{"formula": "HfSiN2O", "sg": "Cm", "xc": "MACE-MPA-0 (machine-learned potential)", "enthalpy of formation [eV per atom]": -1.88}
{"formula": "SnCuO2", "sg": "P4mm", "case": "sheet, 1 layer", "xc": "LDA", "enthalpy of formation [eV per atom]": -0.92}
{"formula": "PbCdSnTe2Se", "sg": "Cm", "xc": "PBEsol", "enthalpy of formation [eV per atom]": -0.34}
{"formula": "ordered Mg₀.₅Zn₀.₅O", "sg": "P3m1", "xc": "SevenNet-l3i5+D3(BJ) (machine-learned potential)", "enthalpy of formation [eV per atom]": -2.08}
{"formula": "Mg₄Zn₂CdO₇", "sg": "C2/m", "xc": "PBEsol", "remark": "doubtful: it includes the strain energy of another functional's geometry", "enthalpy of formation [eV per atom]": -2.12}
{"formula": "PbSnSTe", "sg": "R3m", "xc": "LDA", "enthalpy of formation [eV per atom]": -0.41}
{"formula": "stishovite (SiO₂)", "xc": "PBE", "remark": "doubtful: it includes the strain energy of another functional's geometry", "enthalpy of formation [eV per atom]": -2.51, "observed": "formation enthalpy -874.4 kJ/mol (stishovite, 298 K)"}
{"formula": "TaSnS2Se2", "sg": "Pm", "xc": "r²SCAN+D3(BJ)-ATM+SOC", "remark": "doubtful: it includes the strain energy of another functional's geometry", "enthalpy of formation [eV per atom]": -0.75}
{"formula": "BaSi2", "sg": "P6/mmm", "xc": "PBEsol", "enthalpy of formation [eV per atom]": -0.40, "observed": "BaSi2 (Pnma): formation enthalpy -36.6 kcal/mol (298 K)"}
{"formula": "PtAu", "sg": "P-6m2", "xc": "WC", "remark": "doubtful: it includes the strain energy of another functional's geometry", "enthalpy of formation [eV per atom]": 0.05}
{"formula": "Heusler NbNi₂Al", "xc": "PET-OMat-S (machine-learned potential)", "enthalpy of formation [eV per atom]": -0.43}
{"formula": "YNbO₄", "sg": "P2/c", "xc": "SCAN", "remark": "doubtful: it includes the strain energy of another functional's geometry", "enthalpy of formation [eV per atom]": -3.44}